DFT results

HfTi4N (C2/c), (100) surface by r2SCAN meta-GGA => WF 3.74 eV
CrB-type NiB(010) surface, spin-paired calculation by RPBE => WF 4.84 eV
Ni2Pd2Pt5 (I4/mmm), (109) surface by r2SCAN meta-GGA => WF 5.28 eV
Fe5NiAl4 (R3m), (11-20) surface by r2SCAN meta-GGA => WF 4.68 eV